First-principles data

TaNiPdAu [F222] by LDA (remark: doubtful: it includes the strain energy of another functional's geometry) → E_mix (ref. TaPd2Au and TaNi2Au, both I4/mmm) 34.38 meV per atom